We ran DD-r²SCAN + one-dimensional multiphonon theory with HSE06 coupling on a tungsten-on-indium substitution next to a gallium vacancy defect in InGaZnO$_{4}$ (indium gallium zinc oxide) in P2/m (ordered-cation cell, In site, coordination number 6 (O), d$_{avg}$ = 2.19 Å, M = 1 μB (q = +1), M = 0 μB (q = 0), metastable at q = +1) (remark: the same atoms are lower as another defect; from an extrapolated curve; such values missed their lab check badly, and real capture can be far faster) and found that its direct MPE hole capture cross section at 300 K (initial charge 0) is 3.3e-15 cm². We ran r²SCAN + one-dimensional multiphonon theory with HSE06 coupling on a silicon-on-hafnium substitution next to a silicon-on-hafnium substitution in m-HfO$_{2}$ (overall spin moment 1 μB when the defect charge is -1, 0 μB when it is -2) (remark: one charge is never the lowest (negative U); such values missed their lab check badly, and real capture can be far faster) and found that its direct non-radiative multiphonon capture cross-section for electrons at 300 K, defect initially in charge state -1 is 1.3e-17 cm². When a chromium-on-gallium substitution in zinc blende GaSb in F$\bar{4}$3m (overall spin moment 3 μB when the defect charge is 0, 4 μB when it is -1) is calculated with r²SCAN + one-dimensional multiphonon theory with HSE06 coupling (remark: may be a broken-symmetry spin state; from an extrapolated curve; such values missed their lab check badly, and real capture can be far faster), the direct MPE hole capture cross section at 300 K (initial charge -1) is 4.3e-16 cm². We ran DD-r²SCAN + one-dimensional multiphonon theory with HSE06 coupling on W on Al's site in wurtzite AlN in P63mc (net spin 3 μB at charge 0 and 4 μB at charge -1) (remark: the spin is unsure; depends on where the coupling is taken; such values missed their lab check badly, and real capture can be far faster) and found that its direct non-radiative multiphonon capture cross-section for electrons at 300 K, defect initially in charge state 0 is 2.6e-17 cm². We ran HSE06 + one-dimensional multiphonon theory on interstitial Fe in α-Al2O3 in R-3c (net spin 0 μB at charge +2 and 1 μB at charge +1, in a metastable form at charge +1) (remark: the spin is unsure; a lower electronic state was found; from an extrapolated curve; other routes probably dominate; depends on where the coupling is taken; such values missed their lab check badly, and real capture can be far faster) and found that its direct non-radiative multiphonon capture cross-section for electrons at 300 K, defect initially in charge state +2 is 2.2e-16 cm², its direct non-radiative multiphonon capture cross-section for electrons at 150 K, defect initially in charge state +2 is 3.2e-16 cm², its direct non-radiative multiphonon capture cross-section for electrons at 450 K, defect initially in charge state +2 is 2.6e-16 cm², its direct multiphonon rate coefficient for electron capture at T = 300 K into the defect with initial charge q = +2 is 4.1e-09 cm³/s and its apparent activation energy for thermally activated electron capture, from σ$_{n}$(T) near 300 K, capture at charge +2 is 0.00 eV. When a bismuth-on-zinc substitution in wurtzite ZnO (overall spin moment 0 μB when the defect charge is +3, 1 μB when it is +2) is calculated with HISS + one-dimensional multiphonon theory with HSE06 coupling (remark: one vibration describes it poorly; other routes probably dominate; such values missed their lab check badly, and real capture can be far faster), the direct non-radiative multiphonon capture cross-section for electrons at 300 K, defect initially in charge state +3 is 2.7e-21 cm². When a nitrogen-on-oxygen substitution in hexagonal La$_{2}$O$_{3}$ (overall spin moment 0 μB when the defect charge is +5, 1 μB when it is +4) is calculated with HSE06 + one-dimensional multiphonon theory (remark: an unsure charge correction; the host also self-traps holes; the repulsion is overstated; such values missed their lab check badly, and real capture can be far faster), the direct MPE hole capture cross section at 300 K (initial charge +4) is 5.7e-23 cm², the direct MPE hole capture cross section at 450 K (initial charge +4) is 3.8e-22 cm², the C$_{p}$ (300 K, direct multiphonon capture, defect charge q = +4 before capture) is 4.5e-16 cm³/s and the activation energy of the hole capture cross section near 300 K for charge state +4 is 0.13 eV. When a cobalt-on-germanium substitution in rutile GeO$_{2}$ in P4$_{2}$/mnm (total spin moment of 2 μB in the -1 charge state and 3 μB in the -2 charge state, with a metastable structure in the -1 charge state) is calculated with HISS + one-dimensional multiphonon theory with HSE06 coupling (remark: a lower electronic state was found; other routes probably dominate; such values missed their lab check badly, and real capture can be far faster), the direct non-radiative multiphonon capture cross-section for electrons at 300 K, defect initially in charge state -1 is 3.2e-22 cm². When a substitutional bismuth dopant next to a substitutional bismuth dopant in diamond cubic Si in Fd$\bar{3}$m (overall spin moment 0 μB when the defect charge is +2, 1 μB when it is +1) is calculated with r²SCAN + one-dimensional multiphonon theory with HSE06 coupling (remark: one charge is never the lowest (negative U); the pair isn't bound at some charges; depends on the cell's size; from an extrapolated curve; other routes probably dominate; such values missed their lab check badly, and real capture can be far faster), the direct non-radiative multiphonon capture cross-section for electrons at 300 K, defect initially in charge state +2 is 1.2e-22 cm². We ran r²SCAN + one-dimensional multiphonon theory with HSE06 coupling on a bismuth-on-aluminum substitution in rhombohedral AlLaO$_{3}$ in R$\bar{3}$c (overall spin moment 1 μB when the defect charge is +1, 0 μB when it is 0) (remark: one charge is never the lowest (negative U); other routes probably dominate; such values missed their lab check badly, and real capture can be far faster) and found that its direct non-radiative multiphonon capture cross-section for electrons at 300 K, defect initially in charge state +1 is 1.9e-21 cm². We ran HISS + one-dimensional multiphonon theory with HSE06 coupling on an interstitial hydrogen atom in ZrSiO$_{4}$ in I4$_{1}$/amd (total spin moment of 1 μB in the 0 charge state and 0 μB in the -1 charge state, with a metastable structure in the 0 charge state) (remark: one charge is never the lowest (negative U); one vibration describes it poorly; such values missed their lab check badly, and real capture can be far faster) and found that its direct non-radiative multiphonon capture cross-section for electrons at 300 K, defect initially in charge state 0 is 3.7e-15 cm². We ran DD-r²SCAN + one-dimensional multiphonon theory with HSE06 coupling on a nitrogen-on-carbon substitution next to an oxygen-on-carbon substitution in 4H-SiC in P6$_{3}$mc (hk configuration on the C sublattice, M = 1 μB (q = 0) and 0 μB (q = -1), metastable geometry in the -1 charge state) (remark: one charge is never the lowest (negative U); such values missed their lab check badly, and real capture can be far faster) and found that its direct non-radiative multiphonon capture cross-section for electrons at 300 K, defect initially in charge state 0 is 4.7e-15 cm². When a cadmium-on-zirconium substitution in baddeleyite (ZrO$_{2}$) (overall spin moment 1 μB when the defect charge is -1, 0 μB when it is -2) is calculated with HSE06 + one-dimensional multiphonon theory (remark: one charge is never the lowest (negative U); the carrier changes its orbital on the way; the host also self-traps holes; from an extrapolated curve; near or past the s-wave limit, so it only shows fast capture; such values missed their lab check badly, and real capture can be far faster), the direct MPE hole capture cross section at 300 K (initial charge -2) is 1e-13 cm², the direct MPE hole capture cross section at 150 K (initial charge -2) is 2.2e-13 cm², the direct MPE hole capture cross section at 450 K (initial charge -2) is 6.1e-14 cm², the C$_{p}$ (300 K, direct multiphonon capture, defect charge q = -2 before capture) is 6.5e-07 cm³/s and the activation energy of the hole capture cross section near 300 K for charge state -2 is -0.03 eV. When Te on O's site in bixbyite In2O3 in Ia-3 (net spin 1 μB at charge +1 and 0 μB at charge 0) is calculated with r²SCAN + one-dimensional multiphonon theory with HSE06 coupling (remark: one charge is never the lowest (negative U); other routes probably dominate; depends on where the coupling is taken; such values missed their lab check badly, and real capture can be far faster), the direct non-radiative multiphonon capture cross-section for electrons at 300 K, defect initially in charge state +1 is 5.4e-17 cm². When a fluorine-on-oxygen substitution in sinoite (Si$_{2}$N$_{2}$O) (total spin moment of 1 μB in the 0 charge state and 0 μB in the -1 charge state, with a metastable structure in the -1 charge state) is calculated with r²SCAN + one-dimensional multiphonon theory with HSE06 coupling (remark: one charge is never the lowest (negative U); other routes probably dominate; such values missed their lab check badly, and real capture can be far faster), the direct MPE hole capture cross section at 300 K (initial charge -1) is 4.9e-23 cm². We ran HSE06 + one-dimensional multiphonon theory on a phosphorus-on-silicon substitution next to a native oxygen interstitial in α-quartz SiO$_{2}$ (total spin moment of 1 μB in the 0 charge state and 0 μB in the -1 charge state, with a metastable structure in the -1 charge state) (remark: other routes probably dominate; depends on where the coupling is taken; such values missed their lab check badly, and real capture can be far faster) and found that its direct MPE hole capture cross section at 300 K (initial charge -1) is 2.5e-21 cm², its direct MPE hole capture cross section at 150 K (initial charge -1) is 9.9e-22 cm², its direct MPE hole capture cross section at 450 K (initial charge -1) is 1e-20 cm², its C$_{p}$ (300 K, direct multiphonon capture, defect charge q = -1 before capture) is 1.4e-14 cm³/s and its activation energy of the hole capture cross section near 300 K for charge state -1 is 0.07 eV. We ran DD-r²SCAN + one-dimensional multiphonon theory with HSE06 coupling on O on As's site next to a vacancy of As in zinc-blende GaAs in F-43m (net spin 1 μB at charge +1 and 0 μB at charge 0, in a metastable form at charge +1) (remark: one charge is never the lowest (negative U); one vibration describes it poorly; from an extrapolated curve; such values missed their lab check badly, and real capture can be far faster) and found that its direct MPE hole capture cross section at 300 K (initial charge 0) is 7.4e-15 cm². When Tc on Ti's site in rutile TiO2 in P42/mnm (net spin 0 μB at charge +3 and 1 μB at charge +2) is calculated with HSE06 + one-dimensional multiphonon theory (remark: depends on the cell's size; the host also self-traps holes; other routes probably dominate; such values missed their lab check badly, and real capture can be far faster), the direct MPE hole capture cross section at 300 K (initial charge +2) is 7.7e-20 cm², the direct MPE hole capture cross section at 150 K (initial charge +2) is 9.2e-20 cm², the direct MPE hole capture cross section at 450 K (initial charge +2) is 6.6e-20 cm², the C$_{p}$ (300 K, direct multiphonon capture, defect charge q = +2 before capture) is 5.6e-13 cm³/s and the activation energy of the hole capture cross section near 300 K for charge state +2 is -0.01 eV. When a mercury-on-magnesium substitution in rock salt MgO (overall spin moment 1 μB when the defect charge is +1, 0 μB when it is 0) is calculated with r²SCAN + one-dimensional multiphonon theory with HSE06 coupling (remark: from an extrapolated curve; other routes probably dominate; such values missed their lab check badly, and real capture can be far faster), the direct MPE hole capture cross section at 300 K (initial charge 0) is 7.8e-19 cm². We ran DD-r²SCAN + one-dimensional multiphonon theory with HSE06 coupling on a technetium-on-tin substitution in rutile SnO$_{2}$ (overall spin moment 2 μB when the defect charge is +1, 3 μB when it is 0) (remark: other routes probably dominate; such values missed their lab check badly, and real capture can be far faster) and found that its direct non-radiative multiphonon capture cross-section for electrons at 300 K, defect initially in charge state +1 is 9.7e-22 cm². We ran HSE06 + one-dimensional multiphonon theory on a silicon vacancy defect next to an interstitial hydrogen atom in beta-Si$_{3}$N$_{4}$ (total spin moment of 0 μB in the +1 charge state and 1 μB in the 0 charge state, with a metastable structure in the 0 charge state) (remark: the same atoms are lower as another defect; such values missed their lab check badly, and real capture can be far faster) and found that its direct MPE hole capture cross section at 300 K (initial charge 0) is 5.2e-16 cm², its direct MPE hole capture cross section at 150 K (initial charge 0) is 7.3e-16 cm², its direct MPE hole capture cross section at 450 K (initial charge 0) is 4.2e-16 cm², its C$_{p}$ (300 K, direct multiphonon capture, defect charge q = 0 before capture) is 6e-09 cm³/s and its activation energy of the hole capture cross section near 300 K for charge state 0 is -0.01 eV. We ran HISS + one-dimensional multiphonon theory with HSE06 coupling on a titanium-on-gallium substitution next to an oxygen vacancy defect in monoclinic Ga$_{2}$O$_{3}$ (mean bond lengths 2.00 Å to the 6 O neighbours of the Ga site and 1.87 Å to the 3 Ga neighbours of the O site, net magnetization 1 μB at charge +2 and 0 μB at charge +1, metastable configuration of charge +2) (remark: one charge is never the lowest (negative U); the pair isn't bound at some charges; other routes probably dominate; such values missed their lab check badly, and real capture can be far faster) and found that its direct non-radiative multiphonon capture cross-section for electrons at 300 K, defect initially in charge state +2 is 5.9e-17 cm². We ran r²SCAN + one-dimensional multiphonon theory with HSE06 coupling on an osmium-on-titanium substitution in tetragonal TiSrO$_{3}$ (overall spin moment 2 μB when the defect charge is 0, 1 μB when it is -1) (remark: the carrier changes its orbital on the way; depends on the cell's size; may include a distortion of the host itself; such values missed their lab check badly, and real capture can be far faster) and found that its direct non-radiative multiphonon capture cross-section for electrons at 300 K, defect initially in charge state 0 is 2.1e-15 cm². We ran HSE06 + one-dimensional multiphonon theory on a scandium-on-hafnium substitution next to an oxygen vacancy defect in HfZrO$_{4}$ (hafnium zirconium oxide) in Pc (O site, 2 Hf + 1 Zr neighbours at a mean 2.11 Å, net moment 1 μB at charge 0 and 0 μB at charge -1, metastable form at charge -1) (remark: depends on where the coupling is taken; such values missed their lab check badly, and real capture can be far faster) and found that its direct non-radiative multiphonon capture cross-section for electrons at 300 K, defect initially in charge state 0 is 9.9e-15 cm², its direct non-radiative multiphonon capture cross-section for electrons at 150 K, defect initially in charge state 0 is 1.2e-14 cm², its direct non-radiative multiphonon capture cross-section for electrons at 450 K, defect initially in charge state 0 is 9.3e-15 cm², its direct multiphonon rate coefficient for electron capture at T = 300 K into the defect with initial charge q = 0 is 8.6e-08 cm³/s and its apparent activation energy for thermally activated electron capture, from σ$_{n}$(T) near 300 K, capture at charge 0 is 0.00 eV.